Computed values

Ir2MnGa [Fm-3m, #225] | r2SCAN, from the Fermi surface | ⟨ωp⟩: 4.51 eV
Gd2UO6 [Immm, #71] | DFT (r2SCAN) | max. atomic moment: 6.87 μ_B | magnetization: 0.00 T | energy of the lowest non-ferromagnetic order relative to the ferromagnetic state: -2 meV per magnetic atom
KCaH3 [Pm-3m] | HSE06+D3 | cell volume per atom: 17 A^3/atom
SbOCl [Pnma] | DFT (r2SCAN) | theoretical density: 3.84 g cm⁻³ | decomposition energy ΔEd (compound minus competing phases): 28 meV atom⁻¹ | cohesive energy: 3.49 eV/atom; vs observed: SbOCl (P21/c): density 4.31 g/cm³